First-principles data

According to r²SCAN, O-doped Σ13 (431)[1̄11] symmetric tilt grain boundary in fcc Cu (ground-state interstitial site, Γ = 1/0.98 atoms/nm²) (remark: this method missed its lab check) has a ΔE_seg from a bulk Cu interstitial site (negative = attractive) of -1.06 eV.
According to HSE06-D3(BJ) on r2SCAN+rVV10 geometries, a van der Waals stack of 5 WS₂ sheets in the order AbA, BcB, AbA, BaB, AbA (site letters run upward through the stack, cations lowercase and anions uppercase) (remark: not checked against measurements) has an electrostatic potential jump from the vacuum below to the vacuum above of 1.0 mV and a P_2D (out of plane, positive upward) of 0.009 pC/m.
According to LAK, tetragonal tetraberyllium boride (space group P4/nmm) (geometry optimized at the r²SCAN level) has a product of bulk resistivity and electron mean free path for current along a, with constant mean free path of 11.5 ×10⁻¹⁶ Ω m², a ρ₀λ product along c (constant mean free path approximation) of 26.2 ×10⁻¹⁶ Ω m² and a ρ·λ (constant-MFP model, with ρ taken as 3/Tr σ) of 14.1 ×10⁻¹⁶ Ω m².
According to optB88-vdW//rev-vdW-DF2, the reaction CH3N(C)CH2CNCH3* → CH3N(C)CH2CNCH2* + H* on Co(0001) (remark: not checked against measurements) has a reaction energy with each species adsorbed separately of 0.47 eV.